Simulation summary

Within transition-state theory on rev-vdW-DF2//r²SCAN+rVV10 (no better than guessing on published processes), the initial uptake of RuO4 after the inhibitor CF3COOH (100 Pa; a layer with a one-molecule gap in each cell wherever it stays) on adsorbate-free Ru(0001) against model SiOCH (methylated a-SiO₂, 2.8 Si-bound CH₃ and 1.4 OH per square nanometre) (p_precursor = 10 Pa) (remark: this method missed its lab check on sticking probabilities; first steps on ideal surfaces, not a film's selectivity; one patch of a glass that a learned potential made; the slab may have a lower form; this approach missed its lab check on selectivity) is found to have a log10(R_Ru(0001)/R_SiOCH) for uptake at 150 °C of -1.9.